Calculated properties

a single Co adatom on one pseudomorphic layer of Ru grown on Mo(110) was studied in r2SCAN+rVV10 (remark: the adatom is partly embedded, or the surface buckles under it; probably depends on the cell's size; the added element's arrangement is assumed), where its energy change on exchange with a surface atom equals 0.536 eV.